Calculated properties

Calculations on a Si atom (bonded to 3 N at 1.72 to 1.86 Å and 1 Si at 2.46 Å; 3.5 Å from the defect's centre; 0.3 Å into the amorphous Si3N4 from the interface) at interstitial H (charge +1; 0.4 Å into the Si from the interface) in a stack of Si3N4 on Si(001) with HSE06 (remark: one small model of the interface) yield a net charge on Si from ground-state IAO population analysis of 1.09 e.